DFT results

H-terminated diamond(111) with a single H on every uppermost C atom, etch step (*C)3CH + CF3(g) → (*C)3C• + CHF3(g) (CF3• taking H), A_cell = 0.88 nm² by r2SCAN+rVV10 -> C-H distance at the transition state (a bond that the reaction forms) 1.48 Å, C-H distance at the transition state (a bond that the reaction breaks) 1.29 Å, lower bound on the transition state's imaginary frequency 1229 cm-1